Calculated properties

bilayer with PtSe2 on top of WSSe | HSE06 with r2SCAN's spin-orbit shift | calculated bandgap of the bottom layer: 1.90 eV | calculated bandgap of the top layer: 1.74 eV
bilayer with CdBr2 on top of ZrSeS | HSE06 with r2SCAN's spin-orbit shift | calculated bandgap of the bottom layer: 1.38 eV | calculated bandgap of the top layer: 4.38 eV
bilayer with MoSeS on top of PtSSe | HSE06 with r2SCAN's spin-orbit shift | calculated bandgap of the bottom layer: 2.11 eV | calculated bandgap of the top layer: 1.94 eV
WSeTe on WSe2 | HSE06 with r2SCAN's spin-orbit shift | calculated bandgap of the bottom layer: 1.72 eV | calculated bandgap of the top layer: 1.49 eV
bilayer with GeS on top of HfNBr | HSE06 with r2SCAN's spin-orbit shift | calculated bandgap of the bottom layer: 2.97 eV | calculated bandgap of the top layer: 2.38 eV
phosphorene on CdI2 | HSE06 with r2SCAN's spin-orbit shift | calculated bandgap of the bottom layer: 3.12 eV | calculated bandgap of the top layer: 1.55 eV
bilayer with SnS on top of MoS2 | HSE06 with r2SCAN's spin-orbit shift | calculated bandgap of the bottom layer: 2.07 eV | calculated bandgap of the top layer: 2.13 eV
bilayer with YOBr on top of In2Se3-tet | HSE06 with r2SCAN's spin-orbit shift | calculated bandgap of the bottom layer: 1.50 eV | calculated bandgap of the top layer: 5.89 eV
PbO on HfS2 | HSE06 with r2SCAN's spin-orbit shift (remark: unreliable, as it has next to no gap) | calculated bandgap of the bottom layer: 2.01 eV | calculated bandgap of the top layer: 3.56 eV
bilayer with Ca(OH)2 on top of SbI3 | HSE06 with r2SCAN's spin-orbit shift | calculated bandgap of the bottom layer: 2.42 eV | calculated bandgap of the top layer: 5.13 eV
MoTeS on MoSe2 | HSE06 with r2SCAN's spin-orbit shift | calculated bandgap of the bottom layer: 1.79 eV | calculated bandgap of the top layer: 1.49 eV
PtSe2 on PtSTe | HSE06 with r2SCAN's spin-orbit shift | calculated bandgap of the bottom layer: 1.23 eV | calculated bandgap of the top layer: 1.74 eV
YOI on SnSe2 | HSE06 with r2SCAN's spin-orbit shift | calculated bandgap of the bottom layer: 1.45 eV | calculated bandgap of the top layer: 4.44 eV
Bi2Te3 on BiOBr | HSE06 with r2SCAN's spin-orbit shift | calculated bandgap of the bottom layer: 3.08 eV
bilayer with CdI2 on top of Cu2WS4 | HSE06 with r2SCAN's spin-orbit shift | calculated bandgap of the bottom layer: 2.48 eV | calculated bandgap of the top layer: 3.12 eV
bilayer with PtTe2 on top of MoTe2 | HSE06 with r2SCAN's spin-orbit shift | calculated bandgap of the bottom layer: 1.37 eV | calculated bandgap of the top layer: 0.646 eV